Simulation summary

Formula, Space group, Case, Method, Remark, log10 of the equilibrium concentration of dissolved B in atoms per host atom at 100 °C, log10 of the equilibrium concentration of dissolved B in atoms per host atom at 400 °C, log10 of the equilibrium concentration of dissolved B in atoms per host atom at 800 °C
Nb4N3, I4/mmm, "interstitial B atom, p(B2H6) = p(H2) = 1 bar, assuming no compound formation", r2SCAN meta-GGA, "not checked against measurements; beyond the dilute limit, so only a formal value", 14.9, 10.1, 8.0